Simulation summary

formula & symmetry & system & method & E(+/0) - E$_{VBM}$ [eV] & E$_{CBM}$ - E(+/0) [eV] & E(0/-) - E$_{VBM}$ [eV] & E$_{CBM}$ - E(0/-) [eV] \\
\hline
trigonal GaBiTeO$_{6}$ & P312 & Pb substituting for Bi (Pb$_\text{Bi}$) & DD-RSH-CAM & 1.09 & 3.34 & 1.26 & 3.17 \\